When Cu$_3$PS$_4$ in P-43m is calculated with DFT (LDA), the density of states within about 0.4 eV of the Fermi energy is 0.211 states/eV per atom.
We ran DFT-HSE06 on a neutral Ca-on-Al antisite (next to 10 Al) in CaRhAl11 in P-1 (26-atom cell) and found that its density of states within about 0.4 eV of the Fermi energy is 0.323 states/eV per atom.
When Cu substituting for Ge (CuGe) in barium gallium germanide (BaGa$_2$Ge$_2$) in P-3m1 (Cu doping level: 25%) is calculated with DFT-HSE06, the density of states within about 0.4 eV of the Fermi energy is 0.316 states/eV per atom.
We ran DFT-r2SCAN on Fe$_4$SiGe$_3$ in Im-3m and found that its density of states within about 0.4 eV of the Fermi energy is 0.410 states/eV per atom, its Voigt–Reuss–Hill shear modulus is 66.25 GPa, its Hill Young's modulus E$_H$ is 181.0 GPa, its mixing energy relative to FeSi and FeGe in the Pm-3m structure is 31.38 meV per atom, its polycrystalline Poisson's ratio ν (Hill average) is 0.366 and its speed of sound (longitudinal, polycrystalline) is 6.024 km s⁻¹.
We ran DFT-PBEsol on Mg substituting for In (MgIn) (10-fold site) in Ag-In compound AgIn$_3$ in Pm-3m (1 out of 18) (remark: doubtful) and found that its density of states within about 0.4 eV of the Fermi energy is 0.411 states/eV per atom.
We ran DFT-r2SCAN on Nb substituting for Te (NbTe) (site 2 of 2) in weberite-type Ag$_2$Te$_2$O$_7$ (1 out of 8) and found that its density of states within about 0.4 eV of the Fermi energy is 0.330 states/eV per atom.
When Cr substituting for W (CrW) in W-Zn compound WZn$_6$ in Fm-3m (1 out of 4) is calculated with DFT-r2SCAN (remark: doubtful), the density of states within about 0.4 eV of the Fermi energy is 0.271 states/eV per atom and the net spin magnetic moment per cell is 2.103 μ_B.
When Si substituting for B (SiB) (site 5 of 7) in B$_7$N$_5$P$_2$ in R3m (Si doping level: 14.3%) is calculated with DFT (LDA), the density of states within about 0.4 eV of the Fermi energy is 0.117 states/eV per atom.